Calculated properties

formula; symmetry; case; functional; remark; result
monoclinic HfO2; -; defect pair of a Ca substitutional on Hf and an O-site vacancy, charge +1, spin 1/2, on the O site with 3 Hf at a mean 2.08 Å, about C1 symmetry, nucleus: O with 2 Hf at 2.12 to 2.23 Å and 1 Ca at 2.26 Å, with the most spin; PBEsol on HSE06 geometries; this charge is never the stable one; "¹⁷O hyperfine coupling (Axx + Ayy + Azz)/3 -21.3 MHz; axial component of the ¹⁷O hyperfine tensor, (A∥ − A_iso)/2 -82.9 MHz; nuclear quadrupole coupling constant of ¹⁷O -9.11 MHz; site spin magnetisation (Voronoi-cell integration) 0.564 electrons"
ordered Hf0.5Zr0.5O2; Pc; defect pair of a La substitutional on Hf and a Ti substitutional on Hf, polar orthorhombic phase, Hf and Zr in alternate (001) planes, charge 0, spin 1/2, about C1 symmetry, nucleus: O with 2 Hf at 2.05 to 2.13 Å and 1 Zr at 2.18 Å, 2.68 Å from the atom with the most spin; PBEsol on HSE06 geometries; a lower, rearranged state exists; "¹⁷O hyperfine coupling (Axx + Ayy + Azz)/3 -5.31 MHz; axial component of the ¹⁷O hyperfine tensor, (A∥ − A_iso)/2 -10.4 MHz; nuclear quadrupole coupling constant of ¹⁷O 0.75 MHz; site spin magnetisation (Voronoi-cell integration) 0.065 electrons"
ZnO; -; defect pair of an Ag substitutional on Zn and a Ga substitutional on Zn, charge +1, spin 1/2, about C1 symmetry, nucleus: O with 3 Zn at 1.97 to 1.99 Å and 1 Ag at 2.15 Å, 2.15 Å from the atom with the most spin; HSE06; -; "¹⁷O hyperfine coupling (Axx + Ayy + Azz)/3 -51.2 MHz; axial component of the ¹⁷O hyperfine tensor, (A∥ − A_iso)/2 -36.2 MHz; nuclear quadrupole coupling constant of ¹⁷O -3.66 MHz; η 0.06; site spin magnetisation (Voronoi-cell integration) 0.216 electrons; local s-channel spin population (PAW-sphere projection) 0.008 electrons"
α-Al2O3; -; Cr substitutional on Al, charge -1, spin 2, about C1 symmetry, nucleus: O with 3 Al at 1.80 to 1.91 Å and 1 Cr at 2.02 Å, 2.02 Å from the atom with the most spin; r2SCAN on HSE06 geometries; in a test radical the isotropic part was over 25% off the all-electron value; "¹⁷O hyperfine coupling (Axx + Ayy + Azz)/3 -6.23 MHz; axial component of the ¹⁷O hyperfine tensor, (A∥ − A_iso)/2 -0.50 MHz"
monoclinic ZrO2; P21/c; Cl on O's site next to La on Zr's site, charge +1, spin 1/2, on the O site with 3 Zr at a mean 2.09 Å, about C1 symmetry, nucleus: O with 3 Zr at 2.22 to 2.32 Å and 1 Cl at 2.35 Å, with the most spin; r2SCAN on HSE06 geometries; "this charge is never the stable one; in a test radical the isotropic part was over 25% off the all-electron value"; "¹⁷O hyperfine coupling (Axx + Ayy + Azz)/3 -91.4 MHz; axial component of the ¹⁷O hyperfine tensor, (A∥ − A_iso)/2 -109 MHz"
rutile TiO2; P42/mnm; Os on Ti's site, charge +1, spin 3/2, about D2h symmetry, nucleus: O with 1 Os at 1.96 Å and 2 Ti at 1.99 to 2.00 Å, 1.96 Å from the atom with the most spin, mean of 2 alike; HSE06; -; "¹⁷O hyperfine coupling (Axx + Ayy + Azz)/3 -0.10 MHz; axial component of the ¹⁷O hyperfine tensor, (A∥ − A_iso)/2 2.68 MHz; nuclear quadrupole coupling constant of ¹⁷O -4.14 MHz; η 0.52; site spin magnetisation (Voronoi-cell integration) 0.100 electrons; site-projected net spin of p character (PAW sphere) 0.056 electrons"
rutile GeO2; P42/mnm; Fe on Ge's site, charge 0, spin 1, about D2h symmetry, nucleus: O with 1 Fe at 1.88 Å and 2 Ge at 1.89 Å, 1.88 Å from the atom with the most spin, mean of 2 alike; HSE06; -; "¹⁷O hyperfine coupling (Axx + Ayy + Azz)/3 1.03 MHz; axial component of the ¹⁷O hyperfine tensor, (A∥ − A_iso)/2 -3.70 MHz; nuclear quadrupole coupling constant of ¹⁷O 8.40 MHz; η 0.33; site spin magnetisation (Voronoi-cell integration) 0.012 electrons; site-projected net spin of p character (PAW sphere) 0.004 electrons"
α-quartz SiO2; P3221; Al on Si's site next to S on O's site, charge 0, spin 1/2, about C1 symmetry, nucleus: O with 2 Si at 1.59 to 1.62 Å, 3.02 Å from the atom with the most spin; PBEsol on HSE06 geometries; -; "¹⁷O hyperfine coupling (Axx + Ayy + Azz)/3 -1.42 MHz; axial component of the ¹⁷O hyperfine tensor, (A∥ − A_iso)/2 -6.03 MHz; nuclear quadrupole coupling constant of ¹⁷O -4.98 MHz; site spin magnetisation (Voronoi-cell integration) 0.036 electrons"
MgO; -; defect pair of a Ti substitutional on Mg and an O-site vacancy, charge 0, spin 1, about C4v symmetry, nucleus: O with 5 Mg at 2.08 to 2.10 Å and 1 Ti at 2.27 Å, 2.27 Å from the atom with the most spin; PBEsol on HSE06 geometries; -; "¹⁷O hyperfine coupling (Axx + Ayy + Azz)/3 0.57 MHz; axial component of the ¹⁷O hyperfine tensor, (A∥ − A_iso)/2 0.82 MHz; nuclear quadrupole coupling constant of ¹⁷O -0.54 MHz; site spin magnetisation (Voronoi-cell integration) 0.034 electrons"
hexagonal La2O3; P-3m1; Zn substitutional on La, charge +2, spin 3/2, about C3v symmetry, nucleus: O with 5 La at 2.69 to 2.77 Å and 3 O at 2.95 to 3.08 Å, with the most spin, mean of 3 alike; PBEsol on HSE06 geometries; "a lower, rearranged state exists; the ground state is unsure"; "¹⁷O hyperfine coupling (Axx + Ayy + Azz)/3 -6.59 MHz; axial component of the ¹⁷O hyperfine tensor, (A∥ − A_iso)/2 -26.6 MHz; nuclear quadrupole coupling constant of ¹⁷O -9.50 MHz; site spin magnetisation (Voronoi-cell integration) 0.582 electrons"
Si2N2O; Cmc21; defect pair of N on the O site and N on the O site, charge -1, spin 1/2, about Cs symmetry, nucleus: O with 2 Si at 1.62 Å, 5.19 Å from the atom with the most spin, mean of 2 alike; HSE06; this charge is never the stable one; "¹⁷O hyperfine coupling (Axx + Ayy + Azz)/3 -2.44 MHz; axial component of the ¹⁷O hyperfine tensor, (A∥ − A_iso)/2 -0.40 MHz; nuclear quadrupole coupling constant of ¹⁷O -5.32 MHz; η 0.08; site spin magnetisation (Voronoi-cell integration) 0.002 electrons; site-projected net spin of p character (PAW sphere) 0.002 electrons"
zircon-type HfSiO4; -; defect pair of a B substitutional on Si and interstitial H, charge +1, spin 1/2, about C1 symmetry, nucleus: O with 1 B at 1.55 Å and 2 Hf at 2.33 to 2.46 Å, with the most spin; r2SCAN on HSE06 geometries; in a test radical the isotropic part was over 25% off the all-electron value; "¹⁷O hyperfine coupling (Axx + Ayy + Azz)/3 -94.2 MHz; axial component of the ¹⁷O hyperfine tensor, (A∥ − A_iso)/2 -112 MHz"
β-Ga2O3; C2/m; defect pair of a Be substitutional on Ga and an In substitutional on Ga, charge +1, spin 1, on the Ga site with 4 O at a mean 1.84 Å and the Ga site with 6 O at a mean 2.00 Å, about C1 symmetry, nucleus: O with 1 Be at 1.73 Å and 2 Ga at 1.93 to 2.11 Å, 2.59 Å from the atom with the most spin; HSE06; -; "¹⁷O hyperfine coupling (Axx + Ayy + Azz)/3 -34.0 MHz; axial component of the ¹⁷O hyperfine tensor, (A∥ − A_iso)/2 -56.7 MHz; nuclear quadrupole coupling constant of ¹⁷O -9.72 MHz; η 0.23; site spin magnetisation (Voronoi-cell integration) 0.728 electrons; local s-channel spin population (PAW-sphere projection) 0.014 electrons"
bixbyite In2O3; -; Ir substitutional on In, charge +1, spin 1/2, on the In site with 6 O at a mean 2.18 Å, about Ci symmetry, nucleus: O with 1 Ir at 2.01 Å and 3 In at 2.21 to 2.29 Å, 2.01 Å from the atom with the most spin, mean of 2 alike; PBEsol on HSE06 geometries; -; "¹⁷O hyperfine coupling (Axx + Ayy + Azz)/3 -2.21 MHz; axial component of the ¹⁷O hyperfine tensor, (A∥ − A_iso)/2 -7.46 MHz; nuclear quadrupole coupling constant of ¹⁷O -3.82 MHz; site spin magnetisation (Voronoi-cell integration) 0.051 electrons"